Q: What does GGA-PBEsol give for Ga2Al4P3Sb3 [#115] (P-4m2 order with 22% unlike pairs)?
A: The harmonic average of the effective mass of holes over crystal directions is 0.183 m0.

Q: What does optB88-vdW give for CsBH2F2 [#115] (Pmm2 order with 67% unlike pairs)?
A: The harmonic average of the effective mass of holes over crystal directions is 6.092 m0.

Q: What does GGA-PBEsol give for CsAgAu2Se2 [C2/m] (+0.8% biaxial strain in the (001) plane)?
A: The harmonic average of the effective mass of holes over crystal directions is 0.419 m0, the energy difference ΔE with respect to the unstrained lattice is 0.246 meV atom⁻¹ and the average of the two in-plane principal stresses (tension taken as positive) is 0.152 GPa.

Task: estimate the vdW-DF result for NaLiZnO2 [#156] (-2.4% uniaxial strain along [0001]).
Answer: harmonic average of the effective mass of holes over crystal directions 1.173 m0, energy difference ΔE with respect to the unstrained lattice 2.203 meV atom⁻¹ and stress along the uniaxial loading direction (positive for tension) -2.498 GPa

Task: estimate the r2SCAN+rVV10 result for MgPb2I6 [#12] (remark: doubtful).
Answer: harmonic average of the effective mass of holes over crystal directions 0.948 m0

Task: estimate the GGA-PBEsol result for cubic barium zirconate [#221] (remark: doubtful).
Answer: harmonic average of the effective mass of holes over crystal directions 1.216 m0

Q: What does r²SCAN give for La4SeS3O4 [#8] (remark: doubtful)?
A: The harmonic average of the effective mass of holes over crystal directions is 0.843 m0.

Q: What does DFT-LDA give for krypton (Kr) [#225] (+3% biaxial strain in the (111) plane, other dimensions held) (remark: doubtful)?
A: The harmonic average of the effective mass of holes over crystal directions is 2.803 m0.